Simulation summary

Calculations on the initial uptake of trichloro(cyclopentadienyl)hafnium with no inhibitor on TiN(111) bearing a full monolayer of O on the next N sites, one third of them capped with H, vs. amorphous SiO2 at 4.1 OH/nm² (precursor partial pressure 10 Pa) with transition-state theory on rev-vdW-DF2//r²SCAN+rVV10 (no better than guessing on published processes) (remark: this method missed its lab check on sticking probabilities; first steps on ideal surfaces, not a film's selectivity; one patch of a glass that a learned potential made; the slab has a lower form; this approach missed its lab check on selectivity; uptake on SiO2 may be too low; uptake on oxidised TiN may be too low) yield a log₁₀ of the uptake selectivity ratio, oxidized TiN over SiO2, at 150 °C of -4.1, a log₁₀ of the uptake selectivity ratio, oxidized TiN over SiO2, at 250 °C of -3.2 and a log₁₀ of the uptake selectivity ratio, oxidized TiN over SiO2, at 350 °C of -2.6.